Computed values

We ran DFT (LDA) on Cs2IBr (Fm-3m) (+1.6% biaxial strain in the (001) plane) and found that its computed Eg (direct) is 4.045 eV. We ran MACE-MPA-0 (machine-learned potential) on rhombohedral ordered Al0.2Ga0.8As (R3m, no. 160) and found that its bulk modulus B is 69 GPa. When orthorhombic YRbOSe (Pmm2, no. 25) is calculated with DFT-r2SCAN, the conduction-band effective mass is 0.41 mₑ. When monoclinic Ta2W2Ti (Cm, no. 8) is calculated with DFT-PBE, the computed electronic band gap is 0.00 eV. When H4CaMgO4 (C2/m) is calculated with PBE+D3(BJ), the frequency of the lowest Γ-point optical mode (negative values denote imaginary frequencies) is -327.6 cm⁻¹, the mean high-frequency relative permittivity is 2.715 and the orientationally averaged refractive index in the long-wavelength limit is 1.648. When orthorhombic Ga2OTeI2 (Pmm2, no. 25) is calculated with r2SCAN+rVV10, the ΔEf is -0.65 eV per atom. When orthorhombic AlB3N3P (Imm2, no. 44) is calculated with rev-vdW-DF2, the orientationally averaged effective hole mass (harmonic average) is 0.556 mₑ. We ran MACE-MPA-0+D3(BJ) (machine-learned potential) on LiBiCl4 (C2/m) and found that its bulk modulus B is 12 GPa. When monoclinic ordered Sn0.5Ge0.25Si0.25O2 (C2, no. 5) is calculated with PBE+D3, the computed Eg (direct) is 2.729 eV. When tetragonal ordered Sn0.125Si0.375Ge0.5 (P-4m2, no. 115) is calculated with SCAN, the computed Eg (direct) is 0.489 eV. We ran DFT-PBE on Fe2Al5Si5 (Cmcm) and found that its mean atomic volume is 14.8 Å3/atom. We ran DFT-PBEsol on rhombohedral BiNaO3 (R3c, no. 161) and found that its C33 is 145.8 GPa, its C44 is 67.61 GPa, its Poisson's ratio (Hill) is 0.258, its longitudinal sound velocity vl (polycrystalline) is 5.024 km s⁻¹, its polycrystalline shear wave velocity is 2.869 km s⁻¹ and its θD from elastic constants is 400.7 K.